Within transition-state theory on rev-vdW-DF2//r2SCAN+rVV10, the reaction [C4H9S]* + Si2Cl6 → Cl* + [C4H9S]Si(SiCl3)Cl2 at a full inhibitor layer of butanethiol (bound by BuSH → C4H9S* + ½ H2; 5.6 per nm²), less one molecule per cell, on clean TiN (100) facet (1.78 nm² cell, gas at 10 Pa) (remark: not checked against measurements; other bonds change too; the reference layer relaxed to a lower form; with estimated vibrations) is found to have a log10 of the reverse rate constant in s⁻¹ (400 °C) of 1.4.